Computed values

At the PBE0 level, NaCl-type AgF shows a calculated E_gap of 2.21 eV. Experimentally, it has a band gap of 2.8 eV (rocksalt, indirect).